formula, case, functional, remark, result
amorphous Ga-Zn oxide (Ga:Zn = 1:5), "Zn atom (bonded to 4 O; 3.85 Å from the defect) (the higher in coupling of 2 such) at an O vacancy (charge 0; the missing O was bonded to 4 Zn; nearest metals Zn at 1.3 Å, Zn at 1.7 Å, Zn at 1.8 Å, Zn at 2.9 Å and Zn at 3.5 Å)", LAK on r²SCAN geometries, such values missed their lab check; a learned potential made the glass, ⁶⁷Zn quadrupole coupling constant (C_Q) 20.1 MHz
InN (space group P6_3mc) doped with 4.5×10²⁰ cm⁻³ of O replacing 1.39% of the N atoms, "neutral dopants in a periodic supercell, undoped r2SCAN lattice parameters, without SOC", LAK on r²SCAN geometries, the same calculation in HSE06 missed its lab check, "calculated energy gap change due to doping, between the band edges of host character -0.031 eV"